Computed values

Calculations on Au at the Pt position (Au_Pt) (6-fold site) in Pt5U in F-43m (20% Au) with LDA yield a density of states within about 0.4 eV of the Fermi level of 1.568 states/eV per atom, a spin polarisation near the Fermi level of 60.57 %, a net spin moment of the cell of 1.131 μB and a largest spin moment on one atom of 1.190 μB. Calculations on Na2K2OBr2 in I4/mmm with LDA yield a volume of 25.6 Å³/atom. With PBEsol, we obtain for the Co3Mn (100) surface in I4/mmm (5.2 Å film) a magnetic moment of 1.95 μB/atom. With optPBE-vdW, we obtain for the AlIrLa (010) surface in Pnma (6.4 Å film) a work function of 3.42 eV. Calculations on the Sn6Cu5Au (11-20) surface in R-3 (3.6 Å film) with r2SCAN+D3(BJ)-ATM+SOC (remark: doubtful: it includes the strain energy of another functional's geometry) yield a surface energy of 0.81 J/m2. Calculations on the GaNiHf (10-10) surface in P-62m (5.9 Å film) with SG4 yield a work function of 3.94 eV. Calculations on K2SBrCl5 in I4mm with HSE06 yield a formation energy of -0.94 eV/atom. With LDA, we obtain for a (101) film of Fe2Co2Pd (about 11 Å thick (on the ordered crystal's own axes), with Pt for the outermost Co) (remark: doubtful: the cells may differ in a second way, such as a distortion that only some of them made, so their differences needn't come from the stated change) a magnetic moment of 1.71 μB/atom. Calculations on an ultrathin sheet of NbS2H in R3m (3 layers) with LDA (remark: doubtful) yield an ionization potential of 5.97 eV. Calculations on Sn2ZrS6 in P-31m with PET-OMAD-S+D3(BJ) (machine-learned potential) yield a lowest optical phonon at the zone centre (negative if imaginary) of 45.76 cm⁻¹. With PBEsol, we obtain for MgAs2P2 in P2_1/c a bulk modulus of 53 GPa. With HSE06, we obtain for a neutral vacant O site (Va_O) (next to 3 Mg and 1 Pd) in PdMg2O4 in Imma (56-atom cell, from the pure elements) (remark: doubtful: it includes the strain energy of another functional's geometry) a formation energy of 3.08 eV. With PET-OMat-S (machine-learned potential), we obtain for a neutral vacant S site (Va_S) (next to 5 Pb and 1 Sn) in SnPb3S4 in P2_1/m (32-atom cell, from the pure elements) a formation energy of 2.09 eV. With BEEF-vdW, we obtain for Ga2In5As7 in R3m a calculated gap between filled and empty levels of 0.000 eV. With DD-RSH-CAM, we obtain for a neutral vacant Cl site (Va_Cl) in BiTlLi2Cl6 in R-3 (30-atom cell) a calculated gap between filled and empty levels of 3.062 eV, a net spin moment of the cell of 1 μB and a largest spin moment on one atom of 0.387 μB. Calculations on Ni8Ir2Fe in C2/m with HSE06 yield a density of states within about 0.4 eV of the Fermi level of 0.372 states/eV per atom, a spin polarisation near the Fermi level of -34.34 % and a largest spin moment on one atom of 3.471 μB. Calculations on the TiSrN2 (100) surface in P4/nmm (17.3 Å film) with HSE06 yield a surface energy of 1.30 J/m2. Calculations on Zn at the Ga position (Zn_Ga) in GaAg2ScS4 in I-4 (1 in 5) with LDA (remark: doubtful: it includes the strain energy of another functional's geometry) yield a substitution energy of 1.13 eV. Calculations on In substituting for Ir in Ca4IrO6 in R-3c (1 in 4) with PBEsol yield a substitution energy of -1.02 eV. Calculations on Cu11Sc13B2O26 in P1 (far pair) with HSE06 yield a calculated widest gap near the Fermi level of 1.498 eV and a calculated gap between filled and empty levels of 1.179 eV. Calculations on AlCo7Si8 in P1 (close pair) with PBEsol yield an interaction energy of the pair (negative for attraction) of 0.151 eV. Calculations on ordered PtSe1.5S0.1Te0.4 in P1 with r2SCAN yield a density of states within about 0.4 eV of the Fermi level of 0.249 states/eV per atom. With PBEsol, we obtain for Al at the In position (Al_In) (site 4 of 4) in ordered Sc0.2In0.8N in Cm (1 in 12) a substitution energy of -2.65 eV. Calculations on a neutral Al interstitial (Al_i) in AlGa6AsSb6 in Imm2 (28-atom cell, from the pure elements) with MACE-MPA-0 (machine-learned potential) yield a formation energy of 1.53 eV.